HSE06+D3(BJ) predicts that CrIrTe in Cmcm (at 6 GPa) has a computed bandgap energy of 0.00 eV.